First-principles data

Compound  Symmetry  Case  Method  Remark  Result
S<sub>2</sub>Se<sub>2</sub>TaZr  #6  free-standing 2D crystal, 3-layer  LDA  doubtful  work function 5.42 eV
O<sub>6</sub>Si<sub>2</sub>Zr  #21  -  PBEsol  -  cell parameter a 5.184 Å; lattice parameter b 9.907 Å; c lattice constant 6.004 Å; volumetric mass density 2.621 g/cc; mean nearest-neighbor separation 1.658 Å; average bond length from Zr to its 4 closest atoms 1.946 Å
AlGeMn  -  (100) thin film, thickness ≈ 10 Å  vdW-DF2  -  work function 4.48 eV
ordered Sc<sub>0.6</sub>In<sub>0.4</sub>N  #71  -  PBEsol  -  V/N 11.7 Å³ per atom